Calculated properties

compound, case, method, remark, segregation energy from a substitutional site in bulk TiSi2 (negative if bound) [eV]
P substitution for Si at the (131) TB of C54 TiSi2, "Si replaced by the solute 0.5 Å from the plane of the boundary, one solute every 0.73 nm², axes a, b, c in order of increasing length", r²SCAN, not checked against measurements, 0.07